Compound  Space group  Case  Method  Remark  Result
Si2CSn  Pmn2_1  -  PET-OMat-S (machine-learned potential)  -  volume per atom 18 Å^3/atom
PdNiGeSi  Pmm2  -  r2SCAN  -  crystallographic density D_x 8.103 g cm⁻³; average distance from each atom to its closest neighbor 2.371 Å; length of lattice vector a 3.284 Å; lattice parameter b 3.347 Å; cell length c 4.956 Å; mean interatomic distance between palladium and its 12 nearest neighbouring atoms 2.756 Å
Ru4Ir2CoNi  Pmmn  2/2 SL  MACE-MPA-0 (machine-learned potential)  -  bulk modulus B 312 GPa
MgCdTe2  P-4m2  -  PET-MAD-S 1.6 (machine-learned potential)  -  volume per atom 34 Å^3/atom
ZnPb4  Ccce  -  RPBE  doubtful  density of electronic states g(E) within roughly 0.4 eV on either side of the Fermi level 0.440 states/eV per atom
ZrSnSe4  P3m1  -  LDA  -  volume per atom 25 Å^3/atom
Bi2SeTe2  -  sheet  MS2  doubtful  E_vac − E_CBM 4.8 eV
cubic BaPbO3  Pm-3m  -  MACE-MPA-0 (machine-learned potential)  -  formation energy per atom -1.8 eV per atom
YPtZn  I4mm  -  PW91  -  theoretical bandgap energy 0.0 eV
Hf6AlSn  Pm-3  -  PET-OMat-S (machine-learned potential)  -  Hill shear modulus 46.26 GPa; E_VRH 121.2 GPa; C11 194.4 GPa; C12 61.78 GPa; C44 36.23 GPa; highest Γ-point phonon frequency of the simulation cell 227.7 cm^-1
NbW3  R-3m  -  PBEsol  -  formation energy per atom -0.1 eV per atom
InAuB2C2  P-3m1  -  LDA  -  theoretical bandgap energy 0.0 eV